DFT results

Calculations on the reaction O-H* + AlCl3 → O-AlCl2* + HCl (first ligand exchange) on wurtzite ZnO(10-10), hydroxylated with 3.0 nm⁻² terminal OH, 3.0 nm⁻² bridging OH and 3.0 nm⁻² H2O (1.34 nm² cell) with r²SCAN+rVV10 (remark: other bonds change too) yield an interatomic distance of the newly created Al-O bond in the reaction product of 1.76 Å.